With PBE+D3(BJ), we obtain for moissanite-6H (SiC) (starting from P63mc structure 2) a total energy with respect to the P63mc structure (form 1) of -0.06 meV per atom.
With PET-OMat-S (machine-learned potential), we obtain for 15R-ZnS in No. 160 a total energy with respect to the P63mc structure (form 1) of 0.25 meV per atom.